Computed values

crystal & system & functional & Wiberg bond order between magnesium and the coordinating oxygen of the ligand & Wiberg bond index (WBI) of the Mg–water bond \\
\hline
[Mg(H$_3$SiO$_4$)(H$_2$O)$_5$]+ in aqueous media & octahedral, singlet, ligand bound by 1 O, protonated at O ×3; ligand, in any protonation state: silicate & ωB97M-V/SMD//B3LYP-D4 with no outer waters & 0.12 & 0.09 \\